Compound & Functional & Remark & Activation barrier from the separately adsorbed reactants [eV] \\
\hline
conversion of adsorbed RuO(OH) and adsorbed hydrogen into adsorbed RuO and adsorbed H$_{2}$O on Ru(0001) & RPBE//rev-vdW-DF2 & the saddle is only one stage's, and another may be higher; DFT didn't follow the whole path; the saddle is mainly another motion than the bond's breaking & 1.04 \\